DFT results

r2SCAN meta-GGA predicts that Hf₃Co₂Ir [Cmmm] has an absolute value of the spin moment μS at the Co site (SOC included) of 1.58 μB, an absolute value of the spin moment μS at the Ir site (SOC included) of 0.27 μB and a total spin magnetic moment with spin-orbit coupling of 2.77 μB per formula unit.